PBEsol gives antisite Os on the Al sublattice in OsAl in Pm-3m (remark: it's magnetic in only some functionals) a local magnetic moment of the Os defect atom, positive when parallel to the cell's total moment of 0.00 μB.